monoclinic HfO2 in P2_1/c, interstitial fluorine atom neighboring niobium substituting for hafnium, charge -2, spin 1, about C1 symmetry, nucleus: Nb with 7 O at 2.07 to 2.33 Å, part of the defect and with the most spin by PBEsol on HSE06 geometries (remark: not checked against measurements) → nuclear quadrupole coupling constant for niobium-93 -54.7 MHz